Q: What does DFT (PBE) give for WTi [Cmmm, #65] (under +2.4% shear between [010] and [100])?
A: The lowest optical phonon at the zone centre (negative if imaginary) is 145.1 cm⁻¹.

Task: estimate the DFT (r2SCAN) result for In$_2$GeSiO$_7$ [Cm, #8] (remark: doubtful).
Answer: hole mass (harmonic mean over directions) 1.866 m_e

Q: What does DFT (PBEsol) give for Mg$_2$CaSb$_2$ [P$\bar{3}$m1, #164] (biaxially strained by +0.75% in the (0001) plane)?
A: The lattice constant a is 4.677 Å, the lattice constant c is 7.426 Å, the density is 3.921 g/cm³, the mean distance to the nearest neighbour is 2.934 Å, the shortest distance from Mg to its first shell of neighbours is 2.857 Å and the longest distance from Mg to its first shell of neighbours is 2.909 Å.
In the lab, unstrained Mg2CaSb2 (Al2CaSi2 type, P-3m1) shows a = 4.66, c = 7.58 Å (X-ray diffraction) and a density of 3.95 g/cm³ (direct density measurement).

Q: What does PBE+D3 give for Zn$_4$P$_2$S [P4/mmm, #123]?
A: The formation energy is -0.1 eV/atom.

Q: What does DFT (PBEsol) give for AlNiRu$_2$ [Fm$\bar{3}$m, #225] (pressure: 6 GPa)?
A: The density of states within about 0.2 eV of the Fermi level is 1.098 states/eV per atom and the mean Fermi velocity is 2.838 10⁵ m/s.

Task: estimate the PET-MAD-S 1.6 (machine-learned potential) result for Bi$_2$Mg$_2$Li$_3$ [C2/m, #12].
Answer: formation energy -0.1 eV/atom

Task: estimate the PBE+D3 result for a sheet of ordered GaSe$_{0.5}$S$_{0.5}$.
Answer: hole mass (harmonic mean over directions) 3.302 m_e

Q: What does PBE+D3 give for CdSnN2 [P-4m2]?
A: The volume is 16 Å³/atom.

Task: estimate the DFT (PBEsol) result for ordered Mg$_{0.5}$Zn$_{0.5}$O [P$\bar{4}$m2, #115] (pressure: 4 GPa).
Answer: lowest optical phonon at the zone centre (negative if imaginary) 178.7 cm⁻¹, mean electronic relative permittivity 3.761 and long-wavelength refractive index (mean over directions) 1.939

Q: What does SevenNet-0 (machine-learned potential) give for InGaScN3 [I4mm]?
A: The formation energy is -0.5 eV/atom.

Task: estimate the DFT (r2SCAN) result for NbTi3Si2Ge2 [Pmmm] (+1% uniaxial strain along [001]).
Answer: volume 16 Å³/atom

Task: estimate the LAK result for AlGa$_6$As$_6$Sb [Cm, #8].
Answer: calculated band gap 1.1 eV

Q: What does DFT (PBE) give for Zr$_2$HfBa$_3$O$_9$ [Cmmm, #65] (remark: doubtful)?
A: The hole mass (harmonic mean over directions) is 1.201 m_e.

Q: What does HSE03 give for gallium(III) phosphide [P6$_3$mc, #186] (lattice parameters set to InP values)?
A: The calculated band gap is 0.4 eV.
Measurements on unstrained GaP (phase not stated) find a band gap of 2.2 eV (indirect, at 0 or 4 K).

Task: estimate the DFT (PBEsol) result for PtNiFe$_2$B$_4$ [Pm, #6].
Answer: density of states within about 0.2 eV of the Fermi level 0.362 states/eV per atom, spin polarisation near the Fermi level -30.94 % and largest spin moment on one atom 0.440 μB

Task: estimate the MACE-MPA-0 (machine-learned potential) result for NbTaSrBa$_3$O$_9$ [P3m1, #156].
Answer: formation energy -3.1 eV/atom